HfSeTe (#156), +3.6% [11-20] uniaxial strain | r²SCAN+D3(BJ) | V/N: 28.6 Å³/atom
AcAg2BSe3S (#1) | DFT-HSE06 | V/N: 22.3 Å³/atom